Calculated properties

r2SCAN+rVV10 gives NiTh4S3 (nickel thorium sulfide) [#139] (remark: 73% if the elements aren't told apart) a Wulff area ratio A_{hkl}/A_total for the dominant form of 49 %.

r2SCAN+rVV10 gives Ru6Al5Ge (ruthenium aluminum germanide) [#65] (remark: 71% if the elements aren't told apart) a Wulff area ratio A_{hkl}/A_total for the dominant form of 44 %.

PBEsol predicts that Co4GaGe3 (cobalt gallium germanide) [#146] (remark: 45% if the elements aren't told apart) has a Wulff area ratio A_{hkl}/A_total for the dominant form of 24 %.

r2SCAN gives intermetallic FeCo6 [#148] (remark: 44% if the elements aren't told apart) a Wulff area ratio A_{hkl}/A_total for the dominant form of 34 %.

r2SCAN+rVV10 predicts that intermetallic Co3Pt7 [#12] (remark: 71% if the elements aren't told apart) has a Wulff area ratio A_{hkl}/A_total for the dominant form of 40 %.

r2SCAN+rVV10 predicts that Sc3As2Se [#71] (remark: 98% if the elements aren't told apart) has a Wulff area ratio A_{hkl}/A_total for the dominant form of 64 %.

r2SCAN+rVV10 gives intermetallic Mg3Pd3Zn2 [#160] (remark: 50% if the elements aren't told apart) a Wulff area ratio A_{hkl}/A_total for the dominant form of 29 %.

r2SCAN+rVV10 predicts that CaLa3Te4 (calcium lanthanum telluride) [#65] (remark: 100% if the elements aren't told apart) has a Wulff area ratio A_{hkl}/A_total for the dominant form of 68 %.

r2SCAN+rVV10 predicts that Sc2ZrN3 (scandium zirconium nitride) [#10] (remark: 100% if the elements aren't told apart) has a Wulff area ratio A_{hkl}/A_total for the dominant form of 33 %.

r2SCAN+rVV10 gives ordered Mg1.5Hg0.5Ag [#123] (remark: 70% if the elements aren't told apart) a Wulff area ratio A_{hkl}/A_total for the dominant form of 43 %.

PBEsol predicts that Fe4Co5 [I4/mmm] (remark: 60% if the elements aren't told apart) has a Wulff area ratio A_{hkl}/A_total for the dominant form of 32 %.

r2SCAN predicts that Ru7IrO16 (ruthenium iridium oxide) [#71] (remark: 52% if the elements aren't told apart) has a Wulff area ratio A_{hkl}/A_total for the dominant form of 45.2 %.